Computed values

r²SCAN gives rhombohedral Au₃NbSeTe₃ in R3m, #160 a frequency of the lowest Γ-point optical mode (negative values denote imaginary frequencies) of 34.74 cm-1.

PET-OMat-S (machine-learned potential) predicts that hexagonal Hf₃Ni₃Ge₂Si in P-62m, #189 has a frequency of the lowest Γ-point optical mode (negative values denote imaginary frequencies) of 74.02 cm-1.

PET-OMat-S (machine-learned potential) predicts that tetragonal Ti₂TaMoRh₂ in P4mm, #99 has a frequency of the lowest Γ-point optical mode (negative values denote imaginary frequencies) of 62.47 cm-1.

MACE-MPA-0 (machine-learned potential) gives rhombohedral MnAl₂PbO₆ in R3, #146 (remark: not the ground state) a frequency of the lowest Γ-point optical mode (negative values denote imaginary frequencies) of 88.63 cm-1.

PET-MAD-S 1.6 (machine-learned potential) predicts that cubic WTlCl₆ in F-43m, #216 has a frequency of the lowest Γ-point optical mode (negative values denote imaginary frequencies) of 16.53 cm-1.

MACE-MPA-0 (machine-learned potential) gives tetragonal HfPd₂In in P4/mmm, #123 (biaxial ε∥ = -0.8%, (001) plane) a frequency of the lowest Γ-point optical mode (negative values denote imaginary frequencies) of 72.18 cm-1.

PET-OMat-S (machine-learned potential) predicts that Cr2Ti3Hf2N7 in R3m has a frequency of the lowest Γ-point optical mode (negative values denote imaginary frequencies) of 76.36 cm-1.

LDA predicts that tetragonal RbLiHgSe₂ in I-4m2, #119 has a frequency of the lowest Γ-point optical mode (negative values denote imaginary frequencies) of 59.59 cm-1.

GGA-PBEsol gives rhombohedral Sc₂Rh₄ZnGe in R-3m, #166 a frequency of the lowest Γ-point optical mode (negative values denote imaginary frequencies) of 114.6 cm-1.

LDA predicts that tetragonal Mn₄Co₃Pt in P4/mmm, #123 has a frequency of the lowest Γ-point optical mode (negative values denote imaginary frequencies) of 87.19 cm-1.

rVV10 predicts that tetragonal W₅Se₂ in I4/mmm, #139 has a frequency of the lowest Γ-point optical mode (negative values denote imaginary frequencies) of 51.16 cm-1.

LDA gives hexagonal CaRh₃Sn₂ in P6/mmm, #191 a frequency of the lowest Γ-point optical mode (negative values denote imaginary frequencies) of -74.74 cm-1.

PET-OMAD-S (machine-learned potential) predicts that Hg3Mg2Te5 in R-3m has a frequency of the lowest Γ-point optical mode (negative values denote imaginary frequencies) of -26.47 cm-1.

MACE-MPA-0 (machine-learned potential) gives tetragonal V₁₂Cu₃Ni in I4/mmm, #139 a frequency of the lowest Γ-point optical mode (negative values denote imaginary frequencies) of -51.66 cm-1.

WC predicts that NiSi2 in Fm-3m has a frequency of the lowest Γ-point optical mode (negative values denote imaginary frequencies) of 312.4 cm-1.

PET-OMat-S (machine-learned potential) gives tetragonal Cu₃PS₄ in I-42m, #121 a frequency of the lowest Γ-point optical mode (negative values denote imaginary frequencies) of 75.38 cm-1.